Computed values

According to r2SCAN ΔSCF on HSE06 geometries, an O atom (bonded to 1 Ga at 1.85 Å, 1 Zn at 1.92 Å and 1 In at 2.12 Å; 2.8 Å from the defect's centre; 4.1 Å into the amorphous InGaZnO4 from the interface) at an O vacancy (charge +2; 2.2 Å into the amorphous InGaZnO4 from the interface) in a stack of amorphous SiO2 on amorphous InGaZnO4 (remark: atoms' shifts narrowly missed their lab check; one small model of the interface; includes a wider rearrangement of the stack; an unsure alignment; the defect has rebonded away from its first site) has a core-level O 1s binding-energy shift (relative to the same atom without the defect) of -0.27 eV. At the r2SCAN ΔSCF on HSE06 geometries level, an O atom (bonded to 2 Si at 1.62 to 1.63 Å with an angle of 122°; 5.1 Å from the defect's centre; 4.5 Å into the amorphous Si4O5N2 from the other interface) at an O vacancy with added 2 F (charge 0; 1.5 Å into the amorphous Si4O5N2 from the interface) in a stack of Si₄O₅N₂/Si(001) (remark: atoms' shifts narrowly missed their lab check; one small model of the interface) shows a core-level O 1s binding-energy shift (relative to the same atom without the defect) of -0.20 eV. At the r2SCAN ΔSCF on r2SCAN+rVV10 geometries level, an O atom (in C2H4O2; bonded to C, and to Si of the surface) of reacted acetic acid (inserted into a surface Si-Si bond) on bare Si(111), with adatoms and rest atoms (2×2) (coverage 0.65 per nm²) (remark: not checked against measurements; the real surface's full reconstruction is left out; other products may be lower) shows a core-level O 1s binding-energy shift (relative to O bonded to C in gaseous AcOH) of -2.02 eV, an initial-state part of the O 1s shift (relative to O bonded to C in gaseous AcOH) of 1.07 eV and a final-state (screening) part of the O 1s shift (relative to O bonded to C in gaseous AcOH) of -3.09 eV. According to HSE06 ΔSCF on r2SCAN+rVV10 geometries, an O atom (in C2H6GaO; bonded to C and Ga, and to Ga of the surface; accepting an H bond from O) of the adsorbed product of the step O-GaMe2* + N2O → O-GaMe(OMe)* + N2 (earlier: GaMe3 binds at O-H and loses Me as CH4) on hydroxylated β-Ga₂O₃(010) surface with 5.8 terminal and 5.8 bridging OH groups per nm² (coverage 0.73 × 10¹⁴ cm⁻²) (remark: not checked against measurements; the product may have lower forms) has a core-level O 1s binding-energy shift (relative to O bonded to N in gaseous N2O) of -4.58 eV. According to HSE06 ΔSCF, an O atom (bonded to 2 Ge at 1.74 to 1.77 Å with an angle of 129°; 4.2 Å from the defect's centre; at the interface) at a Ge dangling bond (backed by three Ge) (charge -1; 1.1 Å into the Ge from the interface) in a stack of GeO₂/Ge(001) (remark: atoms' shifts narrowly missed their lab check; one small model of the interface) has a core-level O 1s binding-energy shift (relative to the same atom without the defect) of -0.28 eV. At the r2SCAN ΔSCF on r2SCAN+rVV10 geometries level, an O atom (bonded to C, and to In of the surface; accepting an H bond from O) of intact adsorbed acetylacetone (enol) on bare bixbyite In2O3(111) (coverage 0.56 per nm²) (remark: not checked against measurements; at best metastable, as a reacted form is lower) shows a core-level O 1s binding-energy shift (relative to O bonded to C in gaseous Hacac) of -0.99 eV, an initial-state part of the O 1s shift (relative to O bonded to C in gaseous Hacac) of 0.37 eV and a final-state (screening) part of the O 1s shift (relative to O bonded to C in gaseous Hacac) of -1.36 eV. According to HSE06 ΔSCF on r2SCAN geometries, an O atom (neighbours Ga at 1.88 Å (which has 4 O), Ga at 1.94 Å (5 O), Ga at 1.96 Å (4 O); 3.22 Å from the defect) at an O vacancy holding one H (charge +1; as H on metal; the missing O was bonded to 1 In and 2 Ga; nearest metals Ga at 1.8 Å, Ga at 2.2 Å, In at 3.3 Å, In at 3.4 Å and Ga at 3.5 Å) in amorphous In-Ga-Zn oxide (In:Ga:Zn = 1:2:1) (remark: not checked against measurements; a learned potential made the glass; without the cell's charged background, about 0.2 eV higher per unit of positive charge) has a core-level O 1s binding-energy shift (relative to its element's mean in the defect-free film) of 0.81 eV. According to PBEsol ΔSCF on HSE06 geometries, an O atom (bonded to 1 H at 0.96 Å and 2 Al at 1.79 to 1.81 Å; bonded to the added H; 4.3 Å into the amorphous Al2O3 from the interface) at an O vacancy with added 2 H (charge +2; 1.4 Å into the amorphous Al2O3 from the interface) in a stack of amorphous Al₂O₃ on an amorphous InGaZn₄O₇ substrate (remark: atoms' shifts narrowly missed their lab check; one small model of the interface; includes a wider rearrangement of the stack) has a core-level O 1s binding-energy shift (relative to the mean line inside the amorphous Al2O3 without the defect) of 1.70 eV, an initial-state part of the O 1s shift (relative to the mean line inside the amorphous Al2O3 without the defect) of 1.13 eV and a final-state (screening) part of the O 1s shift (relative to the mean line inside the amorphous Al2O3 without the defect) of 0.57 eV. At the HSE06 ΔSCF level, an O atom (bonded to 4 Hf at 2.01 to 2.80 Å; 2.6 Å into the amorphous HfO2 from the interface) in a stack of amorphous HfO₂ on an amorphous InGaZn₄O₇ substrate (remark: atoms' shifts narrowly missed their lab check; one small model of the interface) shows a core-level O 1s binding-energy shift (relative to the mean line inside the amorphous HfO2) of -0.28 eV. At the LAK ΔSCF on r2SCAN geometries level, a hydroxyl's O at interstitial H (charge -1; with two electrons trapped on metals) in amorphous ternary oxide containing gallium and zinc in a mole ratio of 2 to 1 (remark: a learned potential made the glass; without the cell's charged background, about 0.2 eV higher per unit of positive charge; some sites may ionize in a larger cell; some sites aren't minima in HSE06; most sites include a lasting rearrangement of the glass) shows a core-level O 1s binding-energy shift (relative to its element's mean in the defect-free film, mean over 34 sites) of 1.03 eV, a core-level O 1s binding-energy shift (relative to its element's mean in the defect-free film, lowest of 34 sites) of -0.02 eV, a core-level O 1s binding-energy shift (relative to its element's mean in the defect-free film, highest of 34 sites) of 1.97 eV, a core-level O 1s binding-energy shift (relative to its element's mean in the defect-free film, mean over the 9 sites where it's bonded to 2 Ga) of 1.23 eV, a core-level O 1s binding-energy shift (relative to its element's mean in the defect-free film, mean over the 7 sites where it's bonded to 1 Ga and 1 Zn) of 0.87 eV and a core-level O 1s binding-energy shift (relative to its element's mean in the defect-free film, mean over the 10 sites where it's bonded to 1 Ga and 2 Zn) of 1.23 eV. At the LAK ΔSCF on r2SCAN geometries level, a random atom in amorphous ternary oxide containing indium and zinc in a mole ratio of 1 to 5 (without defects) (remark: not checked against measurements; a learned potential made the glass) shows a core-level O 1s binding-energy shift (relative to its element's mean in the defect-free film, mean over the 20 sites where it's bonded to 1 In and 3 Zn) of -0.02 eV, a core-level O 1s binding-energy shift (relative to its element's mean in the defect-free film, mean over the 16 sites where it's bonded to 4 Zn) of 0.00 eV, a core-level Zn 2p binding-energy shift (relative to its element's mean in the defect-free film, mean over 12 sites) of -0.01 eV, a core-level Zn 2p binding-energy shift (relative to its element's mean in the defect-free film, lowest of 12 sites) of -0.24 eV, a core-level Zn 2p binding-energy shift (relative to its element's mean in the defect-free film, highest of 12 sites) of 0.27 eV and a scatter (1σ) of the core-level Zn 2p binding-energy shift (over 12 sites) of 0.17 eV. According to PBEsol ΔSCF on r2SCAN geometries, an O atom (bonded to 1 Si at 1.61 Å and 1 Ti at 1.89 Å with an angle of 116°; 4.2 Å from the defect's centre; 1.9 Å into the amorphous SiO2 from the electrode's outer plane) at La on Si's site (2.9 Å into the amorphous SiO2 from the electrode's outer plane) in a stack of TiN(001)–amorphous SiO₂–TiN(001) junction with O added at an areal density of 1.7 nm⁻² (remark: atoms' shifts narrowly missed their lab check; one small model of the interface; atoms move off their sites) has a core-level O 1s binding-energy shift (relative to the same atom without the defect) of -2.56 eV, an initial-state part of the O 1s shift (relative to the same atom without the defect) of -1.78 eV and a final-state (screening) part of the O 1s shift (relative to the same atom without the defect) of -0.78 eV. At the r2SCAN ΔSCF on HSE06 geometries level, an O atom (bonded to 2 Si at 1.61 to 1.63 Å with an angle of 159°; 2.3 Å from the defect's centre; 0.1 Å into the Si0.75Ge0.25 from the Si0.75Ge0.25/SiO2 interface at the channel's lower face) at a Si dangling bond (backed by two Ge and one O) with added S (charge 0; spin moment 1 μB; 0.8 Å into the amorphous SiO2 from the Si0.75Ge0.25/SiO2 interface at the channel's lower face) in a stack of HfO₂/SiO₂ on Si₀.₇₅Ge₀.₂₅(001) pseudomorphically strained to Si (remark: atoms' shifts narrowly missed their lab check; one small model of the interface; the alloy is an ordered stand-in; the mean of any spin-split line; includes this model's interface dipole) shows a core-level O 1s binding-energy shift (relative to the mean line inside the amorphous SiO2 on the channel's upper face without the defect) of -1.79 eV. According to HSE06 ΔSCF, an O atom (bonded to 4 Hf at 1.95 to 2.36 Å; 3.0 Å from the defect's centre; 2.7 Å into the monoclinic HfO2 from the interface) at an O vacancy (charge +2; 3.5 Å into the monoclinic HfO2 from the interface) in a stack of amorphous SiO₂ with a monoclinic HfO₂(001) overlayer (remark: atoms' shifts narrowly missed their lab check; one small model of the interface; atoms move off their sites; the defect has rebonded away from its first site) has a core-level O 1s binding-energy shift (relative to the mean line inside the monoclinic HfO2 without the defect) of 1.88 eV. At the LAK ΔSCF on r2SCAN geometries level, the O atom (of those within 4 Å) whose 1s level changes most at interstitial H (charge -1) in amorphous In-Ga oxide (In:Ga = 1:2) (remark: not checked against measurements; a learned potential made the glass; without the cell's charged background, about 0.2 eV higher per unit of positive charge; some sites include a lasting rearrangement of the glass; most sites probably have a lower form) shows a core-level O 1s binding-energy shift (relative to its element's mean in the defect-free film, mean over 32 sites) of -0.34 eV, a core-level O 1s binding-energy shift (relative to its element's mean in the defect-free film, lowest of 32 sites) of -1.33 eV, a core-level O 1s binding-energy shift (relative to its element's mean in the defect-free film, highest of 32 sites) of 0.80 eV, a core-level O 1s binding-energy shift (relative to its element's mean in the defect-free film, mean over the 3 sites where it's bonded to 3 Ga) of 0.20 eV, a core-level O 1s binding-energy shift (relative to its element's mean in the defect-free film, mean over the 6 sites where it's bonded to 2 In and 1 Ga) of -0.55 eV and a core-level O 1s binding-energy shift (relative to its element's mean in the defect-free film, mean over the 4 sites where it's bonded to 2 In and 2 Ga) of -0.25 eV. At the r2SCAN ΔSCF on r2SCAN+rVV10 geometries level, an O atom (bonded to C, and to Zr of the surface; O-C 1.16 Å, O-surface Zr 2.49 Å; one of 2 alike) of intact adsorbed dicobalt hexacarbonyl tert-butylacetylene on clean m-ZrO₂(1̄11) (coverage 0.75 × 10¹⁴ cm⁻²) (remark: not checked against measurements; at best metastable, as a reacted form is lower; less sure, as electrons probably drifted into a level that the hole pulls down) shows a core-level O 1s binding-energy shift (relative to O bonded to C in gaseous CCTBA) of -1.22 eV and a final-state (screening) part of the O 1s shift (relative to O bonded to C in gaseous CCTBA) of -1.19 eV.